Simulation summary

## K$_{4}$Ta$_{3}$NbO$_{12}$ (Im$\bar{3}$m), +2% (111) biaxial strain, out-of-plane dimension fixed
DFT-HSE06 results
calculated bandgap energy: 3.1 eV

## POCl$_{3}$ (Pmn2$_{1}$)
PBEsol+D3(BJ) results
calculated bandgap energy: 4.8 eV

## SrSn$_{2}$Se$_{3}$ (Immm), under uniaxial strain of +2.4% in the [010] direction, other dimensions fixed
DFT-HSE06 results
calculated bandgap energy: 1.0 eV

## NiOBr (Pmmn)
r2SCAN+rVV10 results
calculated bandgap energy: 0.0 eV

## VSi$_{4}$ (Im$\bar{3}$m)
DFT (LDA) results
calculated bandgap energy: 0.0 eV

## PbCu2SiTe4 (I222), on the lattice of BaCu2SiTe4
optB88-vdW results
calculated bandgap energy: 0.5 eV

## SnGeCSi$_{5}$ (P222), under uniaxial strain of +3% in the [001] direction, other dimensions fixed
TASK results
calculated bandgap energy: 0.0 eV

## CaMn$_{2}$C$_{2}$ (Fddd), opposite spins on successive (010) layers
DFT (LDA) results
calculated bandgap energy: 0.0 eV

## Mg2FeH6 (Fm-3m), +4.5% shear strain between [110] and [001]
WC results
calculated bandgap energy: 1.8 eV

## SbOBr (P4/nmm), +4.5% (001) biaxial strain, out-of-plane dimension fixed
LDA (VWN) results
calculated bandgap energy: 1.3 eV

## C$_{2}$Cl$_{4}$N$_{3}$P (Cmcm), under an applied pressure of 1.5 GPa
r2SCAN+D3(BJ) results
calculated bandgap energy: 3.8 eV

## Zr$_{3}$Ir$_{2}$Cu (Cmmm)
DFT-HSE06 results
calculated bandgap energy: 0.0 eV